DFT results

Formula	Symmetry	System	Functional	Formation energy of the most stable exchange antisite pair [eV]
Mn3Ni9Ga3Al	Pm-3m	-	r2SCAN meta-GGA	-0.02
inverse Heusler Fe2CoSi	F-43m, #216	-	r2SCAN meta-GGA	-0.11
TiFe	Pm-3m, #221	-	r2SCAN meta-GGA	2.27
Fe3Ga2Ge4	Cmcm	-	r2SCAN meta-GGA	0.10
Nd3TiSb5	P63/mcm, #193	-	r2SCAN meta-GGA	2.58
PbY2Te4	C2/m, #12	elements: metals	r2SCAN+rVV10	0.17
Ba2Cu2S3	C2/m	-	HSE06 hybrid DFT	2.25
AgSn3Te4	R-3m, #166	elements: metals	r2SCAN+rVV10	0.07
KZnAs	P63/mmc	-	r2SCAN meta-GGA	2.71
BaAl2Te4	P4/nbm, #125	-	r2SCAN+rVV10	4.38
SrLuCuS3	Cmcm, #63	elements: metals	r2SCAN meta-GGA	2.05
Hf3PdN	Cmcm, #63	elements: metals	r2SCAN meta-GGA	3.83
Gd3Pd4Si4	Immm, #71	-	r2SCAN+rVV10	0.71
La2Al3Si	P6/mmm, #191	elements: metals	r2SCAN meta-GGA	0.11
Tb2Pd5Ge2	P4/mmm	-	r2SCAN meta-GGA	1.49
Sc2Pt	Pnma, #62	-	r2SCAN meta-GGA	3.04